{"formula": "a-In-Zn-O (cation ratio In:Zn = 2:1)", "case": "O atom (bonded to 3 In; 2.01 Å from the defect) at interstitial H (charge -1; as a hydroxyl; nearest metals Zn at 2.5 Å, Zn at 2.7 Å, In at 2.7 Å, In at 3.0 Å and In at 3.0 Å)", "xc": "LAK on r2SCAN geometries", "remark": "such values missed their lab check; a learned potential made the glass; the structure isn't a minimum in HSE06; it may ionize in a larger cell; metals trap two of the electrons, and in HSE06 such forms are almost never as stable as charge +1; includes a lasting rearrangement of the glass", "¹⁷O quadrupole coupling C_Q (eQV_zz/h) [MHz]": 3.41}
{"formula": "(101) surface of α-cristobalite SiO2 with 4.9 Q³ silanols/nm²", "case": "band of the bend of OH bonded to Hf and Si (one mode per cell) at the reacting site after the step Hf-O-H* + GaMe3 → Hf-O-GaMe2* + CH4 (earlier: HfCl4 binds at O-H and loses Cl as HCl, then H2O replaces the grafted group's Cl with OH, releasing HCl (three times)), 1.6 nm² cell", "xc": "r2SCAN+rVV10", "remark": "the product may have lower forms", "fraction of the band's vibrational character from the assigned motion [%]": 70}
{"formula": "Cl on O's site in amorphous In-Ga-Zn oxide (In:Ga:Zn = 2:1:2)", "case": "at an O site originally bonded to Ga at 1.80 Å, Zn at 1.96 Å, In at 2.10 Å", "xc": "r²SCAN", "remark": "a learned potential made the glass; not checked against measurements; one site in one model", "Fermi level, counted upwards from the conduction band minimum, at which the ion takes two electrons and parts into a neutral O vacancy and a distant ion (charge +1) [eV]": 0.70}
{"formula": "shorted MIM capacitor with a wurtzite AlN(0001) dielectric and V(111) electrodes", "case": "8 cation planes thick, bcc V strained to fit the film, abrupt single-domain model", "xc": "PBEsol on r2SCAN+rVV10 geometries", "remark": "the same calculation in r2SCAN+rVV10 missed its lab check; an electrode reconstructed; includes any change in the interface's bonding", "change in electron barrier height on polarisation reversal (pointing away from the electrode minus towards it) [eV]": 0.28}
{"formula": "gas-phase oxidative addition Mo(EtCp)2 + HCl → MoH(EtCp)2Cl", "xc": "transition-state theory with Eckart tunneling on PBE0-D3(BJ)//ωB97X-D3(BJ)", "remark": "the same calculation in ωB97M-V missed its lab check on rates; needs a change of spin, so may be far slower; may be far slower at low pressure", "log10 of the triplet-channel high-pressure limiting rate coefficient in cm³ molecule⁻¹ s⁻¹ at 100 °C": -12.8, "log10 of the triplet-channel high-pressure limiting rate coefficient in cm³ molecule⁻¹ s⁻¹ at 200 °C": -12.9, "log10 of the triplet-channel high-pressure limiting rate coefficient in cm³ molecule⁻¹ s⁻¹ at 300 °C": -12.9, "log10 of the triplet-channel high-pressure limiting rate coefficient in cm³ molecule⁻¹ s⁻¹ at 400 °C": -13.0}
{"formula": "initially clean anatase TiO2(001) after adsorption of 5.5 HF/nm²", "case": "1.28 nm² cell", "xc": "HSE06//r2SCAN+rVV10", "remark": "a rebuilt layer, which a real surface needn't reach; the starting surface has a lower form", "energy of the highest occupied electronic state in the slab's upper half, with the vacuum level at zero [eV]": -8.15, "E_CBM − E_vac for the slab's top half [eV]": -4.33}
{"formula": "the reaction SiHCl3* → SiHCl2* + Cl* on Ru/Si-terminated CsCl-type RuSi(110) precovered with 16.5 Ru per nm²", "case": "0.97 nm² cell", "xc": "harmonic transition-state theory on r2SCAN+rVV10//rev-vdW-DF2", "remark": "the same calculation in rev-vdW-DF2 missed its lab check on clean surfaces' barriers; the program warned about an electronic state; the saddle is mainly another motion than the bond's breaking; further bonds break past the saddle", "log10 of the reactive sticking probability at 300 °C": 0.0}
{"formula": "α-AlF3(01-12) with one extra AlF3 formula unit", "case": "ligand transfer F* + Si(CH3)3(NMe2) → NMe2* + SiF(CH3)3, which hands NMe2 to the added Al atom (originally bonded to 5 F), 1.92 nm² cell", "xc": "r2SCAN+rVV10", "remark": "not checked against measurements; the product has a lower form", "energy of reaction between the separated reactants and the separated products [eV]": 0.96, "product desorption energy [eV]": 1.74}
{"formula": "isolated (10-10)-oriented La2O3 film with 4 cation layers, taken from the hexagonal P-3m1 structure", "case": "indexed on a 3.9 × 3.9 × 6.1 Å cell, 2×1 cell, with 2 H2O taken up on each face per 48 Å² cell", "xc": "HSE06 on r2SCAN+rVV10 geometries", "remark": "not checked against measurements; sensitive to the arrangement of H; the k-mesh can miss a band edge", "depth of the bulk conduction band minimum below the higher of the two surface vacuum levels [eV]": 0.84, "bulk-based EA of the surface with the lower E_vac [eV]": 0.63}
{"formula": "Mo diffusion along the coincidence interface of Ru(0001) with Ti-terminated TiN(111)", "case": "matched at 16:13 surface cells, rotated by 13.9°, TiN strained by 0.3% and 0.3%", "xc": "RPBE", "remark": "the same calculation in r2SCAN missed its lab check; an idealized interface", "energy difference between substitutional Mo and the most stable state of Mo there [eV]": 0.00, "E(Mo_Ru + V_Ru pair) − E(most stable Mo state there) [eV]": 1.58}
{"formula": "clean Ge(001)-(2×1) apart from the reaction site", "case": "reaction GeCl3* → GeCl2* + Cl* (decomposition of an adsorbed fragment; the group's Cl moves to a surface Ge atom that is two bonds from its site, and its Ge atom bonds to a surface Ge atom that is two bonds from its site) at the two atoms of one dimer (Ge-GeCl3 and Ge-Cl), 2.56 nm² cell", "xc": "transition-state theory on HSE06-D3(BJ)//r2SCAN+rVV10", "remark": "r2SCAN+rVV10 missed its lab check on barriers; a higher saddle may lie on the way; a state with two lone dangling bonds may have a lower, spin-polarized form; other bonds change too", "log k (base 10, s⁻¹), 300 °C": 4.2, "log k (base 10, s⁻¹), 400 °C": 5.6, "log k (base 10, s⁻¹), 500 °C": 6.6}
{"formula": "a-In–Ga–Zn–O with cation ratio In:Ga:Zn = 1:1:2", "case": "In atom (neighbours O at 2.12, 2.12, 2.31 and 2.32 Å; nearest metal Zn at 3.01 Å; 1.96 Å from the defect) with the most spin in its sphere at an O vacancy holding one H (charge 0; as H on metal; the missing O was bonded to 2 In and 2 Zn; nearest metals In at 2.0 Å, Zn at 2.1 Å, In at 2.2 Å, Zn at 2.2 Å and Zn at 3.5 Å)", "xc": "r²SCAN", "remark": "not checked against measurements; a learned potential made the glass; this method's Ga and In couplings were 30 to 70% too small in two measured radicals; the isotropic part lacks core polarization; this form is never the stable one in HSE06", "isotropic ¹¹⁵In HFCC [MHz]": 5795, "principal value of A(¹¹⁵In) with the smallest magnitude [MHz]": 5700, "middle eigenvalue of the In-115 hyperfine matrix (ordered by magnitude) [MHz]": 5702, "largest-magnitude eigenvalue of the In-115 hyperfine matrix [MHz]": 5982}
{"formula": "monoclinic HfO2", "sg": "P21/c, #14", "case": "Nb–Mg complex (Nb_Hf–Mg_Hf), charge 0, spin 1/2, about C1 symmetry, nucleus: Nb with 7 O at 1.84 to 2.31 Å, part of the defect, 4.24 Å from the atom with the most spin", "xc": "DD-PBE0 on HSE06 geometries", "remark": "this charge is never the stable one", "Voronoi atomic spin population ρ [electrons]": 0.000}
{"formula": "ZrHfO4", "sg": "P-1, #2", "case": "P at the O position (P_O), an ordered alloy, on the 2i site with 1 Hf + 2 Zr + 1 O neighbours at a mean 2.20 Å, in the growth that favours it most, with chemical potentials relative to the elements of 0 eV for P and -3.99 eV for O", "xc": "r2SCAN with HSE06 band edges", "remark": "not checked against measurements", "E_form at the VBM (q = -3) [eV]": 18.32}
{"formula": "the aqueous cleavage of the Si-O bond of Si(NH2)3-OSiH3 (a cluster model of silicon oxynitride) by H2PO4⁻", "case": "3 further explicit waters, etchant at 1 mol/L, associative path", "xc": "ωB97M-V/SMD//B3LYP-D4", "remark": "this method missed its lab check; the change with temperature is unreliable; probably overstates the barrier, as another protonated group would leave first", "maximum Gibbs energy rise from the reactants or any minimum to a later transition state at 80 °C [kJ/mol]": 97.8, "common logarithm of the transition-state theory (TST) rate per bond per second in 1 molar etchant at 80 °C": -1.6, "maximum Gibbs energy rise from the reactants or any minimum to a later transition state at 160 °C [kJ/mol]": 97.0, "common logarithm of the transition-state theory (TST) rate per bond per second in 1 molar etchant at 160 °C": 1.3}
{"formula": "elementary step MoO2Cl2* → MoO2Cl* + Cl* on the Si termination of tetragonal MoSi2(112) at 5.6 nm⁻² I precoverage", "case": "1.24 nm² cell", "xc": "RPBE//rev-vdW-DF2", "remark": "the surface itself rearranges; the layer rearranges into a higher form than its reference, and a lower one may exist; the search may have missed a lower arrangement of the layer; only an estimate, as no saddle converged; further bonds break past the saddle", "transition-state level on the energy profile, with the gas-phase reactant as zero [eV]": 1.53, "ΔE_TS relative to the clean surface (gas-phase reference for both) [eV]": 2.74}
{"formula": "GaAs(110) slab, initially bare, with F surface coverage of 8.9 atoms per square nanometre", "case": "reaction 1/2 F2(g) → F(surface), 1.35 nm² cell", "xc": "rev-vdW-DF2//r2SCAN+rVV10", "remark": "r2SCAN+rVV10 missed its lab check on metals; a rebuilt layer, which a real surface needn't reach", "average reaction energy from zero to this coverage [eV]": -3.32, "average reaction energy from 5.9 per nm² to this coverage [eV]": -3.14}
{"formula": "zinc-blende BN", "case": "C–C complex (C_B–C_B), charge +1, spin 1/2, about Cs symmetry, nucleus: C with 4 N at 1.42 to 1.52 Å, part of the defect, 2.85 Å from the atom with the most spin", "xc": "r2SCAN on HSE06 geometries", "Voronoi atomic spin population ρ [electrons]": 0.006}
{"formula": "a-Si2N2O (1.7 NH2 nm⁻², 3.4 OH nm⁻², 3.4 NH nm⁻²)", "case": "etch step (*O)SiF3 + H2O(g) → *OH + SiF3(OH)(g) (H2O breaking the last Si-O back bond; once the site has reacted with 2 HF; the site also has a dative bond to *NH2), at the Si that starts bonded to F at 1.64, F at 1.64, F at 1.67, N at 1.74 and O at 1.77 Å, whose 1.77 Å bond breaks, 1.18 nm² cell", "xc": "transition-state theory on RPBE//r2SCAN+rVV10", "remark": "r2SCAN+rVV10 missed its lab check on barriers; a higher saddle may lie on the way; its edge-sharing tetrahedra may be unusually reactive; one patch of a glass that a learned potential made; one site of one small amorphous model; other bonds change too; the reference surface relaxed to a lower form; the surface is metastable, as it has a lower form", "log10 reaction rate (s⁻¹ per free site, from gas, 1 Torr, 25 °C)": -25.6, "log10 reaction rate (s⁻¹ per free site, from gas, 1 Torr, 250 °C)": -13.9, "log10 reaction rate (s⁻¹ per free site, from gas, 1 Torr, 600 °C)": -7.6, "log10 of the rate constant in s⁻¹ for reaction from the adsorbed state at 25 °C": -19.5, "log10 of the rate constant in s⁻¹ for reaction from the adsorbed state at 250 °C": -6.2}
{"formula": "a regular As-As bond with added H near the interface of Al2O3 on As-terminated In0.5Ga0.5As(001)", "case": "1.2 Å into the In0.5Ga0.5As from interface 2, the lower As-terminated (001) face of In0.5Ga0.5As against Al2O3", "xc": "r²SCAN", "remark": "one site in one model; includes a wider rearrangement of the stack; the passivant doesn't stay bonded at the defect; not checked against measurements", "binding energy of H relative to a free H atom (positive if bound), charge state +1 before and after binding [eV]": 3.22}
{"formula": "alpha-Al2O3", "case": "Pd at the Al position (Pd_Al), charge 0, spin 1/2, about C1 symmetry, nucleus: Pd with 6 O at 1.98 to 2.14 Å, part of the defect and with the most spin", "xc": "DD-PBE0 on HSE06 geometries", "remark": "transition-metal guests' couplings missed their lab check; the orbital term is left out, and may be large", "dipolar ¹⁰⁵Pd hyperfine coupling constant T (A∥ = A_iso + 2T) [MHz]": -40.3}
{"formula": "oxygen vacancy near the a-SiO2/β-Ga2O3(-201) interface", "case": "5.7 Å into the amorphous SiO2 from interface 1, at a site bonded to 2 Si, Fermi level at the VBM of β-Ga2O3, against O2 molecules", "xc": "HSE", "remark": "one site in one model; not checked against measurements", "defect formation energy E_f for q = +1 [eV]": 4.59, "defect formation energy E_f for q = 0 [eV]": 5.45}
{"formula": "gaseous [AlI3]2", "case": "name: aluminium triiodide dimer", "xc": "G0W0@ωB97X-D3(BJ)//ωB97X-D3(BJ)", "IE of occupied level 1, numbered from the top with degenerate levels merged [eV]": 9.7}
{"formula": "baddeleyite (ZrO2)", "case": "H–Ca complex (H_i–Ca_Zr), charge 0, spin 1/2, about C1 symmetry, nucleus: O with 1 H at 1.83 Å, 2 Zr at 2.02 to 2.09 Å and 1 Ca at 2.25 Å, 2.77 Å from the atom with the most spin", "xc": "r2SCAN on HSE06 geometries", "remark": "this charge is never the stable one; in a test radical the isotropic part was over 25% off the all-electron value", "a_iso(¹⁷O) [MHz]": -4.71, "¹⁷O dipolar hyperfine coupling T (A∥ = a_iso + 2T) [MHz]": -3.92}
{"formula": "Ge,Ce-codoped polar orthorhombic Hf0.5Zr0.5O2 (Pca2₁) with 3.12% Ge and 3.12% Ce on the cation sites", "case": "stress-free, one quasi-random Hf15Zr15GeCeO64 cell, uniform polarization reversal with oxygen crossing the cation planes, through Pbcm", "xc": "r2SCAN+rVV10", "remark": "this method missed its lab check; real films switch at far lower fields", "intrinsic switching field from the maximum slope of the energy path, forward [MV/cm]": 14.9, "intrinsic E_c from the steepest slope of the path (backward) [MV/cm]": 15.7}
{"formula": "In2O3 in the amorphous phase", "case": "In atom (bonded to 6 O at 2.13 to 2.23 Å) (the higher in coupling of 2 such), defect-free, quenched sample 6", "xc": "LAK on r2SCAN geometries", "remark": "such values missed their lab check, which had only other elements; a learned potential made the glass", "quadrupole coupling constant C_Q of ¹¹⁵In [MHz]": 151}
{"formula": "reaction Ru(PhEt)(chd)* → Ru(PhEt)* + chd* on Ru(0001) precovered with 0.6 PhEt per nm²", "case": "1.59 nm² cell, PhEt: ethylbenzene, chd: 1,3-cyclohexadiene", "xc": "rev-vdW-DF2", "remark": "the barrier may be too high, as the path starts above the reactants' lowest state; further bonds break past the saddle", "d(Ru–C) at the transition state for the bond being cleaved [Å]": 4.63, "ν‡ (magnitude of the imaginary frequency, fixed slab) [cm⁻¹]": 227, "total net Bader charge of the adsorbed species in the TS geometry [e]": -0.48, "zero-point energy correction to the forward activation energy [eV]": -0.20}
{"formula": "a single Ni adatom on bare β-Si3N4(0001)", "xc": "rev-vdW-DF2", "remark": "the same calculation in r2SCAN+rVV10 missed its lab check on barriers; functionals disagree on its spin; the surface is metastable, as it has a lower form", "hopping diffusion barrier E_hop along the lowest-barrier direction [eV]": 1.551}
{"formula": "a-HfO2-coated a-In2O3", "case": "added N atom (bonded to 2 In at 2.08 to 2.11 Å and 2 Hf at 2.12 to 2.20 Å; 0.3 Å into the amorphous In2O3 from the interface) at an O vacancy with 2 N in place of 2 O beside it (charge +2; 0.6 Å into the amorphous In2O3 from the interface) in a stack", "xc": "PBEsol ΔSCF on HSE06 geometries", "remark": "atoms' shifts narrowly missed their lab check; one small model of the interface; includes a wider rearrangement of the stack", "N 1s peak position (binding energy, amorphous In2O3 VBM at zero, calibrated to one experimental peak) [eV]": 394.76}
{"formula": "gas-phase ion-pair formation e⁻ + IrCp(CO) → IrCp⁻ + CO⁺ + e⁻", "xc": "CCSD(T)//ωB97X-D3(BJ)", "remark": "not checked against measurements; a ground state's spin is unsure", "0 K thermochemical threshold energy [eV]": 15.60}
{"formula": "Nb2O5 glass", "case": "reaction Nb-O + CH3OH → Nb-OCH3 + H-O of one molecule with one Nb-O bond, at one 2.05 Å bond picked for a low transition state, with the attacked Nb bonded to 6 O, and the leaving O to 2 Nb at an angle of 135° to the bond", "xc": "r2SCAN on r2SCAN+rVV10 geometries", "remark": "barely checked against measurements; a learned potential made the glass; probably about 0.2 eV too low, to judge by coupled cluster on molecules; the search is unsure in glasses with a metal; the attacked bond doesn't fully break", "energy of the activated complex relative to the free gas and the bare glass [eV]": 0.61, "E_TS − E(lowest state of the molecule beside the bond) [eV]": 1.06}
{"formula": "the reaction NH3* + I* → NH2* + HI* on Si-terminated HfSi(210) (axes b < c < a)", "xc": "optB88-vdW//rev-vdW-DF2", "remark": "the same calculation in rev-vdW-DF2 missed its lab check; a lower minimum lies just before the saddle", "transition-state energy relative to the separately adsorbed reactants [eV]": 1.73}